DFT results

- cubic Si (silicon) (Fd-3m), In on Si's site at the Frank partial of interstitial type, Burgers vector 1/3⟨111⟩, line along ⟨110⟩, fault plane (111), core structure: 5/7 ring, with every atom fourfold, one defect per 15.4 Å of line: r²SCAN (remark: this method missed its lab check) Eb to the dislocation (q = -1, Eb > 0 attractive) 1.00 eV, Eb to the dislocation (q = 0, Eb > 0 attractive) 1.28 eV